{"formula": "otherwise uncovered AlN(11-20)", "case": "reaction H2O(g) + H* → OH* + H2(g) (exchange with a surface group; the molecule's H atom bonds to the surface group's H atom, and the rest of the molecule stays on the surface) at a surface Al atom, computational cell spanning 1.07 nm^2", "xc": "r2SCAN+rVV10", "remark": "not checked against measurements", "binding energy of the reactant to the surface (negative if bound) [eV]": -2.15, "reaction energy from separated reactants to separated products [eV]": -0.67, "reaction energy from isolated reactants to adsorbed products (before desorption) [eV]": -0.95, "desorption energy of the gaseous byproduct [eV]": 0.28}
{"formula": "α-cristobalite SiO2(101) with 4.9 single silanols per nm²", "case": "reaction O-P(NMe2)2* + H2O → O-P(NMe2)(OH)* + HNMe2 (co-reactant's ligand exchange; following O-H* + P(NMe2)3 → O-P(NMe2)2* + HNMe2; the grafted P is bonded to one O of the surface), 1.63 nm² cell", "xc": "rev-vdW-DF2//r2SCAN+rVV10", "remark": "not checked against measurements", "binding energy of the reactant to the surface (negative if bound) [eV]": -0.76, "reaction energy from separated reactants to separated products [eV]": -0.03, "reaction energy from isolated reactants to adsorbed products (before desorption) [eV]": -0.79, "desorption energy of the gaseous byproduct [eV]": 0.76}
{"formula": "OH-terminated anatase TiO2(001) with 4.7 terminal OH groups per nm²", "case": "reaction O-H* + Ti(C5Me5)(OMe)3 → O-Ti(OMe)3* + C5Me5H (first ligand exchange), 1.28 nm² simulation cell", "xc": "HSE06-D3(BJ)//r2SCAN+rVV10", "remark": "not checked against measurements", "E_ads of the unreacted molecule (negative = bound) [eV]": -1.50, "reaction energy from separated reactants to separated products [eV]": -0.81, "energy of the separated products relative to the separated reactants, at the best site found [eV]": -1.39, "reaction energy from separated reactants to adsorbed products, before desorption [eV]": -0.58, "desorption energy E_des (gaseous product) [eV]": -0.23}
{"formula": "clean Si(100) p(2×2) with buckled dimers", "case": "reaction TaCl5 → TaCl4* + Cl* (dissociative adsorption), computational cell spanning 1.18 nm^2", "xc": "rev-vdW-DF2//r2SCAN+rVV10", "remark": "not checked against measurements", "binding energy of the reactant to the surface (negative if bound) [eV]": -1.30, "final-state energy referenced to the separated reactants [eV]": -2.26, "ΔEr (separated reactants → product) at the best site found [eV]": -2.33}